Computed values

With HSE06, we obtain for C_Si near the 4H-SiC(1-100)/SiO2 interface (a-SiO2 side, 0.3 Å from interface 1, local coordination 1 C + 3 O) (remark: one site in one model; one charge is only metastable; this method missed its lab check) a vertical transition level for charge +2 to +1 above the VBM of 4H-SiC of 0.02 eV, a lattice relaxation energy following the vertical +2 → +1 transition of 0.45 eV and a configuration-coordinate difference ΔQ between the +2 and +1 charge states of 1.3 amu^½ Å.

Calculations on the Si vacancy near the interface of an Al2O3 layer on 4H-SiC(0001) (in 4H-SiC, 5.9 Å from interface 1 on the Si face (0001) facing Al2O3, bonded to 4 C) with HSE06 (remark: one site in one model; this method missed its lab check) yield a vertical transition level for charge -2 to -3 above the VBM of 4H-SiC of 3.04 eV, a lattice relaxation energy following the vertical -2 → -3 transition of 0.34 eV, a vertical transition level for charge -3 to -2 above the VBM of 4H-SiC of 2.37 eV, a lattice relaxation energy following the vertical -3 → -2 transition of 0.33 eV and a configuration-coordinate difference ΔQ between the -2 and -3 charge states of 0.8 amu^½ Å.